With DD-PBE0 on HSE06 geometries, we obtain for the V$_{O}$ defect in ferroelectric orthorhombic HfO$_{2}$ (charge -1, spin 1/2, on the O site with 4 Hf at a mean 2.18 Å, about C1 symmetry, nucleus: Hf with 6 O at 2.08 to 2.40 Å, with the most spin) (remark: hardly checked against measurements for such a metal; the electron may be partly the host's own; the orbital term is left out, and may be large; the isotropic part lacks core polarization) an A$_{iso}$(¹⁷⁷Hf) of -8.13 MHz and a ¹⁷⁷Hf dipolar HFC A$_{dip}$ (A∥ = A$_{iso}$ + 2A_dip) of 4.67 MHz.